Computed values

compound; symmetry; system; method; remark; result
intermetallic LaPd2Ga; R-3m; zinc atom occupying a gallium lattice site, 1 in 8; GGA-PBEsol; -; substitution energy 0.43 eV
Rb4Al3InGa2; Imm2; -; HSE; -; formation energy -0.07 eV atom⁻¹
Zr2Ni4GaSb; P-3m1; neutral Ga vacancy, 32-atom cell, from the pure elements; MACE-MPA-0 (machine-learned potential); -; ΔEf 3.17 eV
YInSe3 (yttrium indium selenide); P3m1; antimony atom occupying a selenium lattice site (next to 1 In), 1 in 27; N12; -; "net spin magnetic moment per cell 0.997 Bohr magnetons; max. atomic spin moment ms 0.218 Bohr magnetons"
intermetallic Ca2MgPt4Sn3; P-4m2; neutral tin-on-calcium antisite defect, 30-atom cell, from the pure elements; SevenNet-0 (machine-learned potential); -; ΔEf 1.87 eV
Ra2CaPtO6 (radium calcium platinum oxide); Fm-3m; nitrogen atom occupying an oxygen lattice site, 1 in 24; r²SCAN; -; "a-axis lattice constant 8.473 angstrom; average nearest-neighbor distance at the doped site 1.792 angstrom; ΔV/V (per-atom volumes) 0.204 %"
Li9Sb2As; Immm; -; WC; -; computed band-gap energy 0.73 eV
Hf2Nb3TiC6; C2/m; (100) surface, 9.5 Å film; GGA-PBEsol; doubtful; density of states within about 0.2 eV of the Fermi energy 0.411 states/eV per atom
Fr2ZnCdSbAs; Cm; -; OFR2; doubtful: it includes the strain energy of another functional's geometry; formation energy -0.39 eV atom⁻¹
Hf3ZrPt4Ga2Bi2; C2; -; HSE; -; "average distance from Zr to its 10 nearest neighbors 2.994 angstrom; average distance from Hf to its 10 nearest neighbors 2.989 angstrom"
Hf2Ge (hafnium germanide); I4/mcm; niobium atom occupying a hafnium lattice site, 1 in 16; GGA-PBEsol; -; substitution energy 0.31 eV
intermetallic LaNiAu2; Cmcm; (001) facet, 15.0 Å film; PET-OMat-S (machine-learned potential); -; specific surface energy 1.04 J/m²
GdPdSb (gadolinium palladium antimonide); P63mc; (10-10) facet, 7.9 Å film; GGA-PBEsol; -; vacuum work function 4.47 eV
In2Al2AsSb3; P3m1; (11-20) facet, 11.0 Å film; r²SCAN; -; "average nearest-neighbour interatomic distance 2.623 angstrom; slab thickness d between the centres of the outermost atoms 9.747 angstrom; min. internuclear distance 2.394 angstrom"
GeBi4Te7; P-3m1; rhodium atom occupying a bismuth lattice site (site 2 of 2), 1 in 16; MACE-MPA-0 (machine-learned potential); doubtful: it includes the strain energy of another functional's geometry; substitution energy 0.31 eV
Hg4SiSe6; Cc; neutral selenium vacancy (site 4 of 6), 44-atom cell, from the pure elements; r2SCAN+D4+SOC; doubtful: it includes the strain energy of another functional's geometry; ΔEf 1.35 eV
Hf2ZrN2 (hafnium zirconium nitride); R3m; -; TASK; -; density of states within about 0.2 eV of the Fermi energy 0.477 states/eV per atom
intermetallic Co2NiAl3; P3m1; neutral aluminum vacancy (next to 6 Al, 3 Co and 3 Ni), 54-atom cell; BEEF-vdW; -; "density of states within about 0.4 eV of the Fermi energy 0.699 states/eV per atom; degree of spin polarisation around EF -41.34 %; net spin magnetic moment per cell 24.06 Bohr magnetons; max. atomic spin moment ms 1.606 Bohr magnetons"
intermetallic YNb2Ru3; P4/mmm; (110) facet, 6.7 Å film; HSE; -; vacuum work function 4.11 eV
BaCaB4F16; C2/m; -; LDA; -; volume 10.6 Å³/atom
FrCdCl3 (francium cadmium chloride); Pm-3m; neutral francium vacancy, 40-atom cell, from the pure elements; r²SCAN; -; ΔEf 6.08 eV
Cs2ThI6 (cesium thorium iodide); P-3m1; (0001) facet, 20.5 Å film; HSE; -; E_vac − E_CBM 2.40 eV
RhBr3; -; sheet; r²SCAN; -; E_vac − E_CBM 4.64 eV
SrLaAgSTe2; Cmcm; (010) facet, 7.2 Å film; HSE; -; "average nearest-neighbour interatomic distance 2.765 angstrom; slab thickness d between the centres of the outermost atoms 4.937 angstrom; min. internuclear distance 2.700 angstrom"
intermetallic Ru4AuAl5; P4/mmm; (110) facet, 6.4 Å film; GGA-PBEsol; -; density of states within about 0.2 eV of the Fermi energy 0.803 states/eV per atom
intermetallic TaRh6Pt5; Cmmm; silver atom occupying a platinum lattice site (site 2 of 3), 1 in 15; GGA-PBEsol; -; substitution energy 1.28 eV
Cu8In3Sn; Cm; neutral Cu vacancy (site 1 of 4), 36-atom cell; r²SCAN; -; "mean radial shift ⟨Δr⟩ of the defect's first neighbours (negative if inward) -0.037 angstrom; largest atomic shift in the host crystal 0.057 angstrom"
Sc3Zn4Si2 (scandium zinc silicide); P-62m; -; SOGGA; doubtful: it includes the strain energy of another functional's geometry; formation energy -0.62 eV atom⁻¹
Mg2Rh4SnGe (magnesium rhodium tin germanide); P4/mmm; neutral carbon in an interstitial position, 32-atom cell; optB88-vdW; -; density of states within about 0.4 eV of the Fermi energy 0.513 states/eV per atom
Au7ZnIn2Sb2; Fmmm; Pt substituting for Au (6-fold site), 1 in 14; vdW-DF2; -; density of states within about 0.4 eV of the Fermi energy 0.367 states/eV per atom
NbSn2S4Se2; C2/m; freestanding sheet, 2 layers; HSE06+D3(BJ); -; computed band-gap energy 0.00 eV
NaGeSb; P63mc; -; PET-OMat-S (machine-learned potential); -; lowest optical phonon frequency at Γ (imaginary shown as negative) 29.40 cm-1